Calculated properties

sodium copper oxide NaCuO (I4/mmm, #139), -1% biaxial strain in the (001) plane
functional: PBEsol
total energy per atom referenced to zero strain: 1.385 meV/atom
average in-plane stress (tensile positive): -1.357 GPa

chromium cobalt nickel boride CrCoNi$_2$B$_4$ (Pm, #6), -0.75% biaxial strain in the (001) plane
functional: MACE-MPA-0 (machine-learned potential)
total energy per atom referenced to zero strain: 1.094 meV/atom
average in-plane stress (tensile positive): -2.936 GPa

hafnium zirconium titanium oxide HfZrTi$_2$O$_8$ (I$\bar{4}$, #82), +2.4% biaxial strain in the (001) plane, other dimensions held
functional: PBE
remark: doubtful
total energy per atom referenced to zero strain: 18.97 meV/atom

ordered Ta$_{0.75}$Nb$_{0.25}$S$_2$ (Pmm2, #25), -1% biaxial strain in the (010) plane
functional: PBE+D3(BJ)
total energy per atom referenced to zero strain: 3.511 meV/atom
average in-plane stress (tensile positive): -2.768 GPa

yttrium indium fluoride YInF$_6$ (P4/mmm, #123), +1.5% biaxial strain in the (110) plane
functional: LDA
total energy per atom referenced to zero strain: 2.925 meV/atom
average in-plane stress (tensile positive): 1.970 GPa

In4Te2SeS (P3m1), +2.25% shear strain between [0001] and [1-100]
functional: PBE+D3(BJ)
total energy per atom referenced to zero strain: 0.495 meV/atom
shear stress component: 0.222 GPa

cubic diamond (C), +3.6% biaxial strain in the (001) plane, other dimensions held
functional: PET-MAD-S 1.6 (machine-learned potential)
total energy per atom referenced to zero strain: 47.64 meV/atom
average in-plane stress (tensile positive): 35.65 GPa

ZnSiN$_2$ (R3m, #160), +0.8% biaxial strain in the (0001) plane
functional: PET-MAD-S 1.6+D3(BJ) (machine-learned potential)
total energy per atom referenced to zero strain: 1.655 meV/atom
average in-plane stress (tensile positive): 3.272 GPa